{"formula": "Cr7Co", "sg": "P4/mmm", "case": "middle pair", "xc": "MACE-MPA-0 (machine-learned potential)", "binding energy Eb of the defect pair (negative for attraction) [eV]": -0.235}
{"formula": "AgBS2", "case": "(001) film, around 9 Å in thickness, indices relative to the ordered structure's axes", "xc": "DFT-r2SCAN", "electron affinity (EA) [eV]": 4.15}
{"formula": "HfMnO4", "sg": "P2/c", "xc": "DFT-r2SCAN", "remark": "not the ground state", "electron effective mass m* [mₑ]": 1.19}
{"formula": "MgTiIrGa", "sg": "F-43m", "case": "(110) surface, 10.9 Å thick", "xc": "DFT-r2SCAN", "mean nearest-neighbor separation [Å]": 2.594, "vertical distance between the film's topmost and bottommost nuclei [Å]": 10.49, "shortest interatomic contact [Å]": 2.508}
{"formula": "IrIn2", "sg": "I4/mcm", "case": "(101) surface, 4.3 Å thick", "xc": "PET-OMat-S (machine-learned potential)", "surface energy σ [J/m^2]": 0.74}
{"formula": "ScHfN", "sg": "P3m1", "case": "(11-20) surface, 6.4 Å thick", "xc": "DFT-r2SCAN", "work function Φ [eV]": 3.23}
{"formula": "CsReCl6", "sg": "R-3", "case": "(11-20) surface, 9.3 Å thick", "xc": "DFT (LDA)", "work function Φ [eV]": 6.08}
{"formula": "Al5AsTeSe3", "sg": "Imm2", "xc": "DFT-r2SCAN", "remark": "doubtful: the cell and its end members may not have kept one structure", "ΔE_mix vs. Immm Al5AsSe4 and Immm Al5AsTe4 [meV atom⁻¹]": 11.79}
{"formula": "Pd5In", "sg": "R32", "xc": "DFT-HSE06", "mean density of states in a window of roughly ±0.4 eV centred on EF [states/eV per atom]": 0.539}
{"formula": "CaPtAl", "sg": "Pbcm", "case": "neutral Pt-on-Ca antisite, 24-atom host supercell, chemical potentials taken from the elemental phases", "xc": "r²SCAN+SOC", "defect formation enthalpy ΔHf [eV]": 1.17}
{"formula": "Fe2Ir3Zn", "sg": "P4/mmm", "case": "(110) surface, 5.7 Å film", "xc": "DFT-HSE06", "mean density of states in a window of roughly ±0.2 eV centred on EF [states/eV per atom]": 0.418, "spin polarization around the Fermi energy [%]": -27.69, "maximum local spin moment [Bohr magnetons]": 3.624}
{"formula": "Bi2InSe4Cl", "sg": "C2/m", "case": "neutral Bi-site vacancy, periodic cell with 24 atoms", "xc": "rev-vdW-DF2", "calculated gap between the highest occupied and lowest unoccupied levels [eV]": 0.000}
{"formula": "HfZrAg2", "sg": "P4mm", "xc": "DFT-r2SCAN", "mean density of states in a window of roughly ±0.2 eV centred on EF [states/eV per atom]": 0.529, "Fermi-surface average of vF [10⁵ m/s]": 4.725}
{"formula": "YScO3", "sg": "Imma", "case": "Hf atom occupying an Y lattice site, 1/6 substitution", "xc": "DFT-r2SCAN", "a [Å]": 5.627, "b lattice parameter [Å]": 8.102, "c-axis lattice parameter [Å]": 5.477, "average bond length at the dopant site (5 nearest neighbors) [Å]": 2.094, "lattice volume change on a per-atom basis [%]": -0.183}
{"formula": "Ta2WVS8", "sg": "P3m1", "case": "neutral S-site vacancy (site 5 of 8), periodic cell with 36 atoms", "xc": "rVV10", "mean density of states in a window of roughly ±0.4 eV centred on EF [states/eV per atom]": 0.505, "spin polarization around the Fermi energy [%]": 6.13, "net spin magnetization integrated over the cell [Bohr magnetons]": 1.538, "maximum local spin moment [Bohr magnetons]": 0.447}
{"formula": "LaCe2Fe3Ge9", "sg": "Fmm2", "xc": "DFT-r2SCAN", "formation energy from the elements [eV/atom]": -0.40}
{"formula": "Pd3Au5", "sg": "Cmmm", "xc": "EAM (force field)", "bulk modulus B [GPa]": 175}
{"formula": "ordered W0.25Mo0.75S0.5Se1.5", "sg": "P-6m2", "case": "Cl atom occupying a S lattice site, 1/6 substitution", "xc": "HSE06+D3(BJ)", "remark": "doubtful: the moment doesn't fit the electron count, so bands are partly filled on this k-mesh", "calculated maximum gap around the Fermi energy [eV]": 0.483, "calculated gap between the highest occupied and lowest unoccupied levels [eV]": 0.000, "net spin magnetization integrated over the cell [Bohr magnetons]": 0.777, "maximum local spin moment [Bohr magnetons]": 0.168}
{"formula": "SrCuGe2", "sg": "P21/m", "xc": "HSE12s", "calculated electronic band gap [eV]": 0.00}
{"formula": "CdPbAsP", "sg": "Cc", "xc": "PET-OMat-S (machine-learned potential)", "bulk modulus B [GPa]": 45}
{"formula": "A15 W", "case": "substitutional Ti (14-fold site), 3.12% Ti-doped", "xc": "DFT-PBEsol", "mean density of states in a window of roughly ±0.4 eV centred on EF [states/eV per atom]": 0.451}
{"formula": "Cs2PdHgCl6", "sg": "I4/mmm", "case": "Rb atom occupying a Cs lattice site, 1/6 substitution", "xc": "DFT-HSE06", "calculated maximum gap around the Fermi energy [eV]": 2.398, "calculated gap between the highest occupied and lowest unoccupied levels [eV]": 2.398}
{"formula": "Sr4Te3", "sg": "R-3m", "case": "(11-20) surface, 11.5 Å thick", "xc": "DFT-HSE06", "calculated electronic band gap [eV]": 0.00}
{"formula": "infinite-layer CaCuO2", "xc": "SOGGA", "mean density of states in a window of roughly ±0.4 eV centred on EF [states/eV per atom]": 0.184}
{"formula": "LaRhPdP2", "sg": "P4/nmm", "case": "(100) surface, 6.3 Å thick", "xc": "r²SCAN+SOC", "work function Φ [eV]": 3.94}
{"formula": "PdSnSe4", "case": "neutral Sn-site vacancy in a sheet, periodic cell with 36 atoms", "xc": "DFT-PBEsol", "ionisation energy [eV]": 5.35}
{"formula": "Sr2InReO6", "sg": "P21/c", "case": "(010) surface, 11.5 Å thick", "xc": "BLYP", "magnetization M [μB per atom]": 0.20}
{"formula": "PrCo2Si2", "sg": "I4/mmm", "xc": "DFT-HSE06", "magnetization M [μB per atom]": 0.40}
{"formula": "MoVS3Se", "case": "I substituting for S (site 2 of 3) in a sheet, 16.7% I", "xc": "r²SCAN+SOC", "mean density of states in a window of roughly ±0.4 eV centred on EF [states/eV per atom]": 0.362}
{"formula": "Ti2Mo3Si4", "sg": "P21/c", "xc": "DFT-PBEsol", "Debye temperature ΘD from the average sound velocity [K]": 521.9}
{"formula": "Sc4CSe3", "sg": "Cmmm", "case": "neutral Sc vacancy (13-fold site), 32-atom cell", "xc": "DFT-r2SCAN", "maximum atomic displacement in the host lattice [Å]": 0.280}
{"formula": "CsCr5S8", "sg": "C2/m", "xc": "PBEsol+DMFT", "remark": "not the ground state", "largest persistent d-electron local moment in the paramagnet [Bohr magnetons]": 3.112, "max. d-shell μ_inst [Bohr magnetons]": 3.328}